Simulation summary

r2SCAN+rVV10 gives one F atom on free-standing graphene with a four-atom hole (one C and its three neighbours) whose 6 rim atoms each carry one H (remark: not checked against measurements; roughly relaxed, and needn't be a minimum or a saddle) an energy relative to the free atom held at the neck of the widest channel of -2.39 eV. harmonic transition-state theory on rev-vdW-DF2 predicts that the reaction Ni(EtCp)2* → Ni(cyclo[C(CHCH3)CHCHCHCH])(EtCp)* + H* on Ni/Si-terminated NiSi(111) precovered with 2.6 N(CH3)2 per nm² (cell cross-section 1.54 nm^2) (remark: this method missed its lab check on clean surfaces' barriers; may be too fast, as any rise to the separated fragments isn't counted) has a log₁₀ of the forward rate constant k_f (s⁻¹) at 200 °C of 3.3, a log₁₀ of the forward rate constant k_f (s⁻¹) at 300 °C of 5.1 and a log₁₀ of the forward rate constant k_f (s⁻¹) at 400 °C of 6.4. LAK on r2SCAN geometries gives an O atom (neighbours Ga at 1.76 Å (which has 3 O), In at 2.06 Å (6 O), Zn at 2.17 Å (5 O); 3.11 Å from the defect) at an O vacancy (charge +2; the missing O was bonded to 2 In and 2 Ga; nearest metals Ga at 2.4 Å, In at 2.5 Å, Ga at 2.6 Å, In at 2.9 Å and In at 3.6 Å) in amorphous In-Ga-Zn-O (In:Ga:Zn = 2:3:1) (remark: such values missed their lab check; a learned potential made the glass) an oxygen-17 quadrupolar coupling C_Q of 5.93 MHz and an EFG asymmetry parameter η of 0.60. PBEsol on HSE06 geometries gives Mo on Si's site in 3C-SiC (space group F-43m) (3C polytype, charge +1, spin 1/2, about D2d symmetry, nucleus: Si with 4 C at 1.88 to 1.89 Å, 6.18 Å from the atom with the most spin, mean of 8 alike) a site spin magnetisation (Voronoi-cell integration) of 0.002 electrons. DFT-r2SCAN predicts that La replacing Zr in the TiN(001) / a-ZrO₂ / TiN(001) stack with 5.2 O atoms per nm² in excess (distance to the outermost electrode plane 2.7 Å, interface 1, neighbours: 1 N, 6 O, sheet density 8.6×10¹³ cm⁻²) (remark: one site in one model) has a defect-to-electrode electron transfer (Bader charge analysis) of -0.36, a nearest-neighbor distance of the La atom, to O of 2.310 Å and a Bader partial charge of La of 2.13 e. DFT-r2SCAN predicts that the As_Si substitutional defect at the (114) symmetric [11̄0]-tilt grain boundary in C11b MoSi₂ (solute on the Si site 0.7 Å away from the interface plane, boundary area of 0.81 nm² per solute atom) (remark: not checked against measurements) has a solute binding energy relative to a substitutional site in bulk MoSi₂, negative if bound of -0.07 eV. HSE06 on r2SCAN geometries gives an O atom (bonded to 1 In and 3 Zn at 1.88 to 2.15 Å) in amorphous In-Zn oxide (In:Zn = 1:5) (defect-free, quenched sample 6) (remark: such values missed their lab check; a learned potential made the glass) an oxygen-17 quadrupolar coupling C_Q of 2.40 MHz. HSE06 on r2SCAN geometries predicts that a Ga atom (bonded to 4 O; 2.99 Å from the defect) at an O vacancy holding one H (charge +1; as H on metal; the missing O was bonded to 1 In and 2 Ga; nearest metals Ga at 2.0 Å, In at 2.1 Å, Ga at 3.0 Å, Ga at 3.1 Å and Ga at 3.6 Å) in amorphous In-Ga oxide (In:Ga = 1:5) (remark: such values missed their lab check; a learned potential made the glass) has a C_Q(⁷¹Ga) of 24.0 MHz.